{"formula": "cubic Ti3Ga2N", "sg": "#213", "case": "carbon substituting for nitrogen, sublattice concentration 1/4", "xc": "optB88-vdW", "remark": "doubtful: it includes the strain energy of another functional's geometry", "energy of substitution [eV]": 2.56}
{"formula": "ZrPtSSe3", "case": "indium substituting for zirconium in a sheet, sublattice concentration 1/6", "xc": "DFT-r2SCAN", "energy of substitution [eV]": 3.68}
{"formula": "rhombohedral CoCuF6", "sg": "#148", "case": "iron substituting for cobalt, sublattice concentration 1/4", "xc": "DFT-PBEsol", "remark": "doubtful", "energy of substitution [eV]": -1.96}
{"formula": "rhombohedral ordered Cs1.5Li1.5As", "sg": "#166", "case": "tin substituting for arsenic, sublattice concentration 1/8", "xc": "DFT-r2SCAN", "remark": "doubtful: it includes the strain energy of another functional's geometry", "energy of substitution [eV]": 2.09}
{"formula": "trigonal Cd3HgZn2S6", "sg": "#156", "case": "phosphorus substituting for sulfur (site 5 of 6), sublattice concentration 1/18", "xc": "DFT-r2SCAN", "energy of substitution [eV]": 2.18}
{"formula": "Rb2TiBr6", "sg": "Fm-3m", "case": "Sb substituting for Ti, 1 in 4", "xc": "DFT-HSE06", "remark": "doubtful: it includes the strain energy of another functional's geometry", "energy of substitution [eV]": 4.14}
{"formula": "Ti3SiO", "sg": "Cmcm", "case": "F substituting for O, 1 in 6", "xc": "DFT-HSE06", "remark": "doubtful: it includes the strain energy of another functional's geometry", "energy of substitution [eV]": 2.25}
{"formula": "orthorhombic ZrCuGe", "sg": "#62", "case": "hafnium substituting for zirconium, sublattice concentration 1/8", "xc": "DFT-PBEsol", "energy of substitution [eV]": 0.30}
{"formula": "chalcopyrite-type zinc germanium phosphide", "case": "platinum substituting for germanium, sublattice concentration 1/8", "xc": "rev-vdW-DF2", "remark": "doubtful: it includes the strain energy of another functional's geometry", "energy of substitution [eV]": 0.84}
{"formula": "tetragonal LaFeIrSi2", "sg": "#119", "case": "calcium substituting for lanthanum, sublattice concentration 1/5", "xc": "DFT-r2SCAN", "energy of substitution [eV]": 0.69}
{"formula": "monoclinic Hf2Nb2S7Te", "sg": "#8", "case": "nitrogen substituting for sulfur (site 2 of 7), sublattice concentration 1/14", "xc": "MACE-MPA-0 (machine-learned potential)", "remark": "doubtful: it includes the strain energy of another functional's geometry", "energy of substitution [eV]": 0.49}
{"formula": "monoclinic Sc6BSe5", "sg": "#12", "case": "phosphorus substituting for selenium (site 3 of 3), sublattice concentration 1/15", "xc": "PET-OMat-S (machine-learned potential)", "energy of substitution [eV]": 0.38}